Compound & Space group & Method & Remark & E_f [eV per atom] & measured \\
\hline
WSiO4 & I41md & DFT-r2SCAN & - & -2.27 & - \\
SrPbZrTiO6 & Pmm2 & DFT-PBEsol & - & -2.87 & - \\
SnPtS4 (tin platinum sulfide) & P2/m & DFT (LDA) & doubtful: it includes the strain energy of another functional's geometry & -0.55 & - \\
LiHg3 & P63/mmc & DFT-PBEsol & - & -0.27 & formation enthalpy = -113 kJ/mol, or -0.2928 eV/atom \\